gas-phase dissociation CoCp(CO)(N2)⁺ → CoCp(N2)⁺ + CO / ωB97M-V//ωB97X-D3(BJ) (remark: not checked against measurements; far from the other functionals; the double hybrid and the other functionals disagree) / E<sub>diss</sub> at 0 K: 1.21 eV
gas-phase dissociation GaMe2(PH3)⁻ → GaMe(PH3) + CH3⁻ / ωB97M-V//ωB97X-D3(BJ) (remark: not checked against measurements) / E<sub>diss</sub> at 0 K: 2.29 eV
GaHBr⁺ → Br⁺ + GaH in the gas phase / ωB97M-V//ωB97X-D3(BJ) (remark: not checked against measurements) / E<sub>diss</sub> at 0 K: 6.57 eV
dissociation of MoCl(CO)<sub>4</sub>⁺ into MoCl(CO)<sub>3</sub> and CO⁺ in the gas phase / ωB97M-V//ωB97X-D3(BJ) (remark: not checked against measurements; a ground state's spin is unsure) / E<sub>diss</sub> at 0 K: 7.23 eV
breakup of the free negative ion InOCl⁻ into InO and Cl⁻ fragments / ωB97M-V//ωB97X-D3(BJ) (remark: not checked against measurements) / E<sub>diss</sub> at 0 K: 1.63 eV
Mo(O)H<sub>2</sub>⁺ → H⁺ + Mo(O)H in the gas phase / ωB97M-V//ωB97X-D3(BJ) (remark: not checked against measurements) / E<sub>diss</sub> at 0 K: 8.10 eV
gas-phase dissociation GeEt4⁺ → GeEt3⁺ + C2H5 / ωB97M-V//ωB97X-D3(BJ) (remark: not checked against measurements) / E<sub>diss</sub> at 0 K: 0.96 eV
removal of one neutral bromine atom from gaseous SnOBr<sub>2</sub>⁻ to leave SnOBr⁻ / ωB97M-V//ωB97X-D3(BJ) (remark: not checked against measurements) / E<sub>diss</sub> at 0 K: 2.01 eV
gas-phase dissociation RhCp(C2H4)⁺ → Rh(C2H4)⁺ + Cp / ωB97M-V//ωB97X-D3(BJ) (remark: not checked against measurements) / E<sub>diss</sub> at 0 K: 3.56 eV
dissociation of FeCl<sub>2</sub>(CO)<sub>4</sub>⁺ into FeCl<sub>2</sub>(CO)<sub>3</sub>⁺ and CO in the gas phase / ωB97M-V//ωB97X-D3(BJ) (remark: not checked against measurements; a ground state's spin is unsure) / E<sub>diss</sub> at 0 K: 0.38 eV
NH<sub>2</sub> neutral loss (CoCl(NH<sub>2</sub>)⁻ → CoCl⁻, gas phase) / ωB97M-V//ωB97X-D3(BJ) (remark: not checked against measurements) / E<sub>diss</sub> at 0 K: 3.66 eV
gas-phase dissociation Ta(NEt)Br3⁻ → Ta(NEt)Br2⁻ + Br / ωB97M-V//ωB97X-D3(BJ) (remark: not checked against measurements; a ground state's spin is unsure; spin-contaminated) / E<sub>diss</sub> at 0 K: 4.07 eV
gas-phase dissociation tBuI⁺ → tBu⁺ + I, parent molecule: tert-butyl iodide / ωB97M-V//ωB97X-D3(BJ) (remark: not checked against measurements) / E<sub>diss</sub> at 0 K: 0.07 eV
the gas-phase dissociation CF2=CFCH=CH2⁺ → CH2CCFCF2⁺ + H, parent molecule: 1,1,2-trifluoro-1,3-butadiene / ωB97M-V//ωB97X-D3(BJ) (remark: not checked against measurements) / E<sub>diss</sub> at 0 K: 3.12 eV
breakup of the free negative ion TiOBr<sub>2</sub>⁻ into TiOBr and Br⁻ fragments / ωB97M-V//ωB97X-D3(BJ) (remark: not checked against measurements; unsure, as CCSD(T) disagrees) / E<sub>diss</sub> at 0 K: 3.16 eV
gas-phase dissociation SnMe3(NH2)⁻ → SnMe2(NH2)⁻ + CH3 / ωB97M-V//ωB97X-D3(BJ) (remark: not checked against measurements; the ion is at best metastable) / E<sub>diss</sub> at 0 K: 0.64 eV